First-principles data

GGA-PBE predicts that tetragonal Ba$_2$ZrPbO$_6$ (space group P4/mmm) (P4/mmm configuration, 33% heteroatomic pairs) has an energy relative to the ordered Fm$\bar{3}$m structure of 15.23 meV per atom. PBE+U predicts that orthorhombic Na$_3$BiMn$_2$O$_6$ (space group Fddd) has a maximum local spin moment of 4.600 μB. PET-OMat-S (machine-learned potential) gives monoclinic ZrTi$_5$N$_6$ (space group C2/m) (-2% (001) biaxial strain) an energy relative to the unstrained structure of 14.26 meV per atom and an average in-plane stress (σ$_{xx}$ + σ$_{yy}$)/2 (tensile > 0) of -11.84 GPa. GGA-PBE predicts that β-disodium disulfide has a calculated minimum vertical band gap of 1.252 eV. r²SCAN predicts that trigonal K$_3$Sb$_2$Cl$_9$ (space group P321) (-1.5% (0001) biaxial strain) has a volume per atom of 31.6 Å³/atom. GGA-PBEsol predicts that monoclinic IrPtNi$_6$Si$_8$ (space group Pm) (+2.4% biaxial strain parallel to (001), zero out-of-plane strain) has a calculated band gap of 0.00 eV. HSE gives tetragonal lead(II) titanate a calculated minimum vertical band gap of 3.957 eV. PET-OMAD-S (machine-learned potential) predicts that orthorhombic Y$_2$Al$_2$GeSi (space group Amm2) (at p = 8 GPa) has a volume per atom of 18.0 Å³/atom. PET-OMAD-S (machine-learned potential) predicts that tetragonal ScInAl$_2$N$_4$ (space group I$\bar{4}$) has a volume per atom of 12.5 Å³/atom. PBE+U predicts that monoclinic Sr$_4$V$_3$O$_{10}$ (space group C2/m) has a volume per atom of 12.8 Å³/atom. GGA-PBEsol gives orthorhombic W$_2$CoPt (space group Pmm2) a N(E) within ~0.2 eV of E$_F$ of 0.566 states/eV per atom and an average electron speed at the Fermi level of 4.443 10⁵ m/s. GFN1-xTB (tight binding) predicts that hexagonal W$_3$NbS$_8$ (space group P$\bar{6}$m2) (+1.5% (0001) biaxial strain) has a volume per atom of 17.4 Å³/atom. rev-vdW-DF2 gives PdAuSn6Bi2 (space group P2) (+2.4% biaxial strain in the (100) plane) (remark: doubtful) a N(E) within ~0.2 eV of E$_F$ of 0.381 states/eV per atom. GFN1-xTB (tight binding) predicts that tetragonal SnSi$_4$Ge$_5$ (space group I$\bar{4}$) ([001] axis strained uniaxially by -0.8%) has a hole conductivity effective mass (directional harmonic mean) of 0.169 mₑ, an energy relative to the unstrained structure of 0.343 meV per atom and a uniaxial stress (tension positive) of -0.566 GPa. SevenNet-l3i5 (machine-learned potential) gives tetragonal Ba$_2$SnPbO$_6$ (space group P4/mmm) (remark: without LO-TO splitting) a highest Γ-point phonon frequency of 593 cm⁻¹. GGA-PBEsol gives monoclinic PtAu (space group Pm) a N(E) within ~0.2 eV of E$_F$ of 0.821 states/eV per atom. HSE predicts that SnPbO2 (space group Cm) has a calculated minimum vertical band gap of 2.305 eV. PET-MAD-S 1.6 (machine-learned potential) gives IrCu2Al3 (space group Fmm2) (at 1.5 GPa) a volume per atom of 13.6 Å³/atom. HSE gives CuFeMn2O6 (space group R3) a calculated band gap of 0.79 eV. r²SCAN predicts that rhombohedral In$_3$Al$_2$As$_5$ (space group R3m) (+1% (0001) biaxial strain) has a lattice constant a of 4.236 Å, a unit-cell parameter c of 51.24 Å, a density of 4.836 g/cc, an average nearest-neighbor distance of 2.547 Å, a smallest first-neighbour distance of arsenic of 2.448 Å and a maximum first-shell bond length around arsenic of 2.653 Å. GGA-PBE predicts that L10 PdPt has a N(E) within ~0.2 eV of E$_F$ of 1.895 states/eV per atom and an average electron speed at the Fermi level of 3.231 10⁵ m/s. PBE0 predicts that monoclinic Sc$_2$InGaN$_4$ (space group P2$_1$/m) (-0.8% (001) biaxial strain) has a calculated band gap of 3.28 eV. PET-OMAD-S (machine-learned potential) predicts that orthorhombic titanium monosilicide (TiSi) (space group Cmmm) (+1.12% shear deformation between [010] and [001]) has a lowest ω$_{opt}$(Γ) (< 0 if imaginary) of 188.4 cm⁻¹. GGA-PBEsol predicts that trigonal Si$_2$CGe (space group P3m1) ([11$\bar{2}$0] axis strained uniaxially by +0.8%) (remark: doubtful) has an energy relative to the unstrained structure of 0.111 meV per atom.